PBEsol run on As2 Pt1 (C2/c) finished: calculated smallest direct gap = 0.492 eV